| Compound | Symmetry | System | Functional | Remark | Result |
|---|---|---|---|---|---|
| NbScO4 | No. 30 | point defect N(O), 4c (0.34, 0.74, 0.57) | r2SCAN with HSE06 band edges | further charges may be stable | transition level above valence band (+3/-1) 1.88 eV; transition level below conduction band (+3/-1) 3.04 eV |
| ordered In0.25Al0.75P | No. 215 | point defect Ni(In) | DFT-HSE06 | further charges may be stable | transition level above valence band (0/-1) 0.73 eV; transition level below conduction band (0/-1) 1.68 eV; transition level above valence band (-1/-2) 2.07 eV; transition level below conduction band (-1/-2) 0.34 eV |
| rhombohedral LaAlO3 | R-3c | vacancy of O next to a vacancy of O | DFT-HSE06 | - | transition level above valence band (+4/+2) 3.40 eV; transition level below conduction band (+4/+2) 2.06 eV; transition level above valence band (+2/+1) 3.66 eV; transition level below conduction band (+2/+1) 1.80 eV; transition level above valence band (+1/0) 3.94 eV; transition level below conduction band (+1/0) 1.52 eV |
| Sn3SrS4 | No. 6 | point defect Gd(Sn), Wyckoff position 1a (0.21, 0, 0.51) | r2SCAN+rVV10 with HSE06 band edges | further charges may be stable; 4f levels left out | transition level above valence band (+1/0) 1.08 eV |
| La2BaO4 | No. 227 | point defect N(O) | r2SCAN with HSE06 band edges | - | transition level above valence band (0/-1) 2.21 eV; transition level below conduction band (0/-1) 2.63 eV |
| Na2LuMoO4(PO4) | Ibca | Mo on Lu's site | DD-RSH-CAM | - | transition level above valence band (0/-1) 6.46 eV; transition level below conduction band (0/-1) 1.73 eV |
| Sc2GeSe4 | No. 227 | point defect As(Ge) | DFT-HSE06 | further charges may be stable | transition level above valence band (+1/-1) 0.37 eV; transition level below conduction band (+1/-1) 0.87 eV |
| NbAu3Te4 | No. 215 | point defect Ba(Au) | DFT-HSE06 | further charges may be stable | transition level above valence band (0/-1) 1.16 eV; transition level below conduction band (0/-1) 0.41 eV |
| La2Si2O7 | No. 12 | point defect O(i) | r2SCAN with HSE06 band edges | - | transition level above valence band (+2/+1) 0.09 eV |
| SrBi6O20P4 | No. 2 | vanadium on the bismuth site, 2i Wyckoff site with reduced coordinates (0.33, 0.13, 0.51) | r2SCAN with HSE06 band edges | - | transition level above valence band (-1/-2) 4.50 eV; transition level below conduction band (-1/-2) 0.44 eV |
| SnGa4Sb2Se | No. 121 | point defect Sb(Se) | DFT-HSE06 | - | transition level above valence band (0/-1) 0.02 eV; transition level below conduction band (0/-1) 0.65 eV |
| 1T-PtS2 | No. 164 | point defect V(S) | DFT-HSE06 | - | transition level above valence band (0/-1) 0.77 eV; transition level below conduction band (0/-1) 0.45 eV |